Calculated properties

We ran SCAN on TiMo4 (R-3m) and found that its density of states within about 0.2 eV of the Fermi energy is 0.491 states/eV per atom.